* K₃ReTeO₈ in R3m: DFT-r2SCAN average Bader volume of K 19.4 Å3, average Bader volume of Re 11.6 Å3, average Bader volume of Te 12.7 Å3, average Bader volume of O 18.0 Å3
* Co$_5$PtS$_8$ in F$\bar{4}$3m: DFT-r2SCAN average Bader volume of Co 9.8 Å3, average Bader volume of Pt 21.1 Å3, average Bader volume of S 17.8 Å3
* YCo$_4$Ge in Cmmm: DFT-r2SCAN average Bader volume of Y 14.5 Å3, average Bader volume of Co 13.4 Å3, average Bader volume of Ge 18.7 Å3
* Sc$_2$ZrCo in Imm2: DFT-r2SCAN average Bader volume of Sc 13.5 Å3, average Bader volume of Zr 25.6 Å3, average Bader volume of Co 26.8 Å3
* Sc4Pt2In in P63/mmc: DFT-r2SCAN average Bader volume of Sc 11.8 Å3, average Bader volume of Pt 30.2 Å3, average Bader volume of In 33.9 Å3
* CsFe$_2$Se$_3$ in Cmcm: r2SCAN+rVV10 average Bader volume of Cs 36.8 Å3, average Bader volume of Fe 12.8 Å3, average Bader volume of Se 34.2 Å3
* ScAg$_2$Al in Fm$\bar{3}$m: DFT-r2SCAN average Bader volume of Sc 11.1 Å3, average Bader volume of Ag 22.7 Å3, average Bader volume of Al 14.1 Å3
* Mg$_2$In$_2$S$_5$ in P$\bar{3}$m1: r2SCAN+rVV10 average Bader volume of Mg 5.8 Å3, average Bader volume of In 18.4 Å3, average Bader volume of S 30.4 Å3
* Rb$_8$O$_3$Cl$_2$ in C2/m: r2SCAN+rVV10 average Bader volume of Rb 30.1 Å3, average Bader volume of O 22.1 Å3, average Bader volume of Cl 41.0 Å3
* NaCl-type YSe: DFT-r2SCAN average Bader volume of Y 16.2 Å3, average Bader volume of Se 31.6 Å3
* Mg$_3$Pd$_4$Sn$_2$ in P$\bar{3}$m1: DFT-r2SCAN average Bader volume of Mg 6.0 Å3, average Bader volume of Pd 23.3 Å3, average Bader volume of Sn 21.4 Å3
* LaMgAgIn in F$\bar{4}$3m: DFT-r2SCAN average Bader volume of La 23.6 Å3, average Bader volume of Mg 8.6 Å3, average Bader volume of Ag 30.8 Å3, average Bader volume of In 36.9 Å3
* C14H12O2S2 in P-1: r2SCAN+rVV10 average Bader volume of C 10.6 Å3, average Bader volume of H 6.2 Å3, average Bader volume of O 17.9 Å3, average Bader volume of S 16.4 Å3
* HoRuB$_4$ in Pbam: DFT-r2SCAN average Bader volume of Ho 13.0 Å3, average Bader volume of Ru 13.8 Å3, average Bader volume of B 8.3 Å3
* Na$_2$Zn(PO$_4$)(OH) in P2$_1$/c: DFT-r2SCAN average Bader volume of Na 8.8 Å3, average Bader volume of Zn 10.9 Å3, average Bader volume of H 1.6 Å3, average Bader volume of P 2.9 Å3, average Bader volume of O 16.9 Å3
* Rb2V3O8 in P4bm: r2SCAN+U average Bader volume of Rb 26.7 Å3, average Bader volume of V 7.9 Å3, average Bader volume of O 18.1 Å3
* TiVN$_2$ in P4/mmm: DFT-r2SCAN average Bader volume of Ti 7.5 Å3, average Bader volume of V 7.9 Å3, average Bader volume of N 10.9 Å3
* NaAg$_3$S$_2$ in Fd$\bar{3}$m: DFT-r2SCAN average Bader volume of Na 9.0 Å3, average Bader volume of Ag 19.6 Å3, average Bader volume of S 25.8 Å3
* V(C4O4)F·2H2O in P21/c: r2SCAN+U+rVV10 average Bader volume of V 7.8 Å3, average Bader volume of H 1.7 Å3, average Bader volume of C 7.7 Å3, average Bader volume of O 16.6 Å3, average Bader volume of F 14.1 Å3
* KSr2AcTe4 in P2/m: r2SCAN+rVV10 average Bader volume of K 20.9 Å3, average Bader volume of Sr 20.9 Å3, average Bader volume of Ac 28.1 Å3, average Bader volume of Te 53.8 Å3
* Sr$_5$Ca$_2$Zn$_2$ in Cmce: DFT-r2SCAN average Bader volume of Sr 31.7 Å3, average Bader volume of Ca 67.6 Å3, average Bader volume of Zn 43.3 Å3
* Li$_2$Nb$_4$O$_{11}$ in C2/c: DFT-r2SCAN average Bader volume of Li 4.0 Å3, average Bader volume of Nb 8.8 Å3, average Bader volume of O 14.5 Å3
* Cu$_5$(NH$_3$)$_4$(CN)$_6$ in P2$_1$/c: r2SCAN+rVV10 average Bader volume of Cu 13.7 Å3, average Bader volume of C 11.8 Å3, average Bader volume of N 16.2 Å3, average Bader volume of H 3.5 Å3
* Sr$_2$Ca$_2$In$_2$N in I4$_1$/amd: DFT-r2SCAN average Bader volume of Sr 21.0 Å3, average Bader volume of Ca 16.3 Å3, average Bader volume of In 48.8 Å3, average Bader volume of N 20.5 Å3